Simulation summary

[r²SCAN] rhombohedral nickel subsulfide (No. 155), ε_biax = +3% in the (0001) plane: lowest Γ-point phonon frequency excluding acoustic modes (imaginary reported as negative) = 167.5 cm⁻¹
[PBEsol+D4] tetragonal strontium carbide, uniaxially strained by +3% along [110], zero transverse strain: lowest Γ-point phonon frequency excluding acoustic modes (imaginary reported as negative) = 155.2 cm⁻¹